Simulation summary

At the hybrid DFT (HSE06) level, SnGe2SiSe8 [P-4] (+1% biaxial strain in the (100) plane, other dimensions held) shows a mean nearest-neighbour (NN) spacing of 2.345 Å, a shortest Ge nearest-neighbour distance of 2.359 Å and a longest Ge–X distance (X = first-shell neighbor) of 2.385 Å.
According to r2SCAN+rVV10, tetragonal intermetallic LaNiCoSn2 [P4/nmm] has a magnetic moment per atom of 0.2 μ_B/atom.
At the DFT (r2SCAN) level, hexagonal nickel zinc germanide (Ni6ZnGe) [P-6m2] (constrained to the Ni6ZnSn lattice) shows a mean nearest-neighbour (NN) spacing of 2.539 Å and a mean Ge-site bond distance (CN = 12) of 2.568 Å.
According to DFT (r2SCAN), Y3GaO6 [Cmc21] (at 5 GPa) (remark: doubtful) has a directional harmonic mean hole mass ⟨1/mh*⟩⁻¹ of 1.872 m₀.